Computed values

Within HSE06+D3, Nb2Mo3S8Cl2 (space group R3m) is found to have a formation energy of -1.12 eV/atom.

Within HSEsol, Cs₂₄Sn₇Sb₂Te₂₃ (space group P1, triclinic) is found to have a formation energy of -0.94 eV/atom.